Computed values

| Crystal | Space group | Method | Result |
|---|---|---|---|
| Mg2Ni2Ge | Immm | r2SCAN meta-GGA | average volume of magnesium atoms by Bader partitioning 6.2 Å3; average volume of nickel atoms by Bader partitioning 20.7 Å3; average volume of germanium atoms by Bader partitioning 21.9 Å3 |
| AlZn | P4/nmm, tetragonal | r2SCAN meta-GGA | average volume of zinc atoms by Bader partitioning 15.7 Å3; average volume of aluminum atoms by Bader partitioning 14.7 Å3 |
| Mn2ScCP | Cmcm, orthorhombic | r2SCAN meta-GGA | average volume of scandium atoms by Bader partitioning 10.2 Å3; average volume of manganese atoms by Bader partitioning 10.7 Å3; average volume of carbon atoms by Bader partitioning 13.7 Å3; average volume of phosphorus atoms by Bader partitioning 17.8 Å3 |
| Cd2OTe | I-42d | r2SCAN meta-GGA | average volume of cadmium atoms by Bader partitioning 20.3 Å3; average volume of oxygen atoms by Bader partitioning 15.0 Å3; average volume of tellurium atoms by Bader partitioning 39.7 Å3 |
| HfGa2Al3 | P-4m2 | r2SCAN meta-GGA | average volume of hafnium atoms by Bader partitioning 16.0 Å3; average volume of gallium atoms by Bader partitioning 23.7 Å3; average volume of aluminum atoms by Bader partitioning 14.5 Å3 |
| Co2CsF6 | I4_1/amd, tetragonal | r2SCAN+U | average volume of cesium atoms by Bader partitioning 37.2 Å3; average volume of cobalt atoms by Bader partitioning 7.9 Å3; average volume of fluorine atoms by Bader partitioning 14.2 Å3 |
| C9H3FMn2O6 | C2/c | r2SCAN+rVV10 | average volume of manganese atoms by Bader partitioning 10.3 Å3; average volume of hydrogen atoms by Bader partitioning 6.9 Å3; average volume of carbon atoms by Bader partitioning 8.8 Å3; average volume of oxygen atoms by Bader partitioning 16.0 Å3; average volume of fluorine atoms by Bader partitioning 13.1 Å3 |
| Pb5GeSe6 | C2/m, monoclinic | r2SCAN+rVV10 | average volume of lead atoms by Bader partitioning 25.5 Å3; average volume of germanium atoms by Bader partitioning 19.5 Å3; average volume of selenium atoms by Bader partitioning 31.1 Å3 |
| C14H26CoO6 | P-1, triclinic | r2SCAN+rVV10 | average volume of cobalt atoms by Bader partitioning 9.0 Å3; average volume of hydrogen atoms by Bader partitioning 6.1 Å3; average volume of carbon atoms by Bader partitioning 9.1 Å3; average volume of oxygen atoms by Bader partitioning 14.4 Å3 |
| barium monosilicide | Pnma, orthorhombic | r2SCAN meta-GGA | average volume of barium atoms by Bader partitioning 30.6 Å3; average volume of silicon atoms by Bader partitioning 31.9 Å3 |
| Ag2ZnC2O6 | C2/m, monoclinic | r2SCAN meta-GGA | average volume of silver atoms by Bader partitioning 17.4 Å3; average volume of zinc atoms by Bader partitioning 8.5 Å3; average volume of carbon atoms by Bader partitioning 3.0 Å3; average volume of oxygen atoms by Bader partitioning 12.2 Å3 |
| KMnCO3F | P-6c2, hexagonal | r2SCAN+U | average volume of potassium atoms by Bader partitioning 18.7 Å3; average volume of manganese atoms by Bader partitioning 10.9 Å3; average volume of carbon atoms by Bader partitioning 3.5 Å3; average volume of oxygen atoms by Bader partitioning 15.1 Å3; average volume of fluorine atoms by Bader partitioning 16.3 Å3 |